Calculated properties

At the WC level, Ag<sub>2</sub>Au<sub>2</sub>SeS in Pm (remark: doubtful: it includes the strain energy of another functional's geometry) shows an AgAuS–AgAuSe mixing energy (P21/m endmembers as reference) of 4.093 meV/atom.